Formula  Case  Functional  Remark  Result
the reaction CCN* → CN* + C* on Si-terminated NiSi2(111)  -  optB88-vdW//rev-vdW-DF2  the same calculation in rev-vdW-DF2 missed its lab check  activation barrier from the adsorbed reactant 1.91 eV
Si28B6P4O75 model of BPSG with three B and two P for every 14 Si  reaction P=O + NH3 → P(NH2)-OH of one molecule with one P=O bond, at a 1.45 Å bond chosen as representative, where the P under attack has four O neighbors at 1.45, 1.56, 1.57 and 1.58 Å and the O of the double bond is bonded to 1 P  r²SCAN on r²SCAN+rVV10 geometries  barely checked against measurements; the glass is a bond-switching model; probably about 0.2 eV too low, to judge by coupled cluster on molecules  transition-state energy (relative to the free gas and the empty glass) 1.55 eV; activation barrier (from the molecule's lowest state beside the bond) 1.73 eV
vacuum-separated Hf0.5Zr0.5O2 (100) slab containing 8 cation planes and constructed from the non-centrosymmetric orthorhombic structure (space group Pca2_1)  c is the polar axis, cation planes alternate between Hf and Zr, equilibrium in-plane lattice, areas of the original cut, nothing adsorbed, face names follow the as-cut polarization  r²SCAN+rVV10  not checked against measurements; the film left that phase as it relaxed, and what it became depends on the search  effective coordination number in cation layer 7 (counted from the polarization's positive face) 6.3; effective coordination number in cation layer 8 (counted from the polarization's positive face) 5.1
amorphous multicomponent oxide with In, Ga and Zn cations in a mole ratio of 5:1:3  O atom (neighbours Ga at 1.90 Å (which has 5 O), Zn at 2.16 Å (4 O), In at 2.16 Å (5 O), Zn at 2.17 Å (5 O); 2.49 Å from the defect) at an O vacancy (charge +2; the missing O was bonded to 3 In and 1 Ga; nearest metals In at 2.3 Å, In at 2.3 Å, Ga at 2.5 Å, In at 2.6 Å and In at 3.4 Å)  LAK ΔSCF on r²SCAN geometries  not checked against measurements; a learned potential made the glass; without the cell's charged background, about 0.2 eV higher per unit of positive charge  core-level O 1s binding-energy shift (relative to its element's mean in the defect-free film) 0.23 eV
Ti in place of one Si atom 3.5 Å below the Ni-terminated δ-Ni2Si(100) surface  axes b < a < c  RPBE on rescaled rev-vdW-DF2 geometries  the same calculation in rev-vdW-DF2 missed its lab check on pure metals; the clean slab may be magnetic  substitution energy (Ti taken from solid Ti, Si returned to solid Si) 0.68 eV
gaseous Al(acac)2⁻  singlet, anion of: bis(acetylacetonato)aluminium  ωB97M-V//ωB97X-D3(BJ)  a ground state's spin is unsure; spin-contaminated  electronic energy of the triplet relative to the singlet 0.02 eV
zircon-type HfSiO4  Hf vacancy next to an interstitial H atom, charge -1, C1 symmetry, local vibrational mode: the highest of 3 found about its light atoms, mainly a stretch of O-H  PBEsol at r²SCAN's lattice  further local modes may be missing  harmonic wavenumber 3308 cm-1
an O vacancy with added 2 H near the interface of amorphous Al2O3 on amorphous InGa3Zn2O8  1.1 Å into the amorphous InGa3Zn2O8 from interface 1  r2SCAN  one site in one model; a lower structure may be missing; the passivant doesn't stay bonded at the defect; includes a wider rearrangement of the stack; not checked against measurements  passivation reaction energy (negative if exothermic) exchanging atoms with H2 molecules (Fermi level at mid-gap of amorphous InGa3Zn2O8) -1.75 eV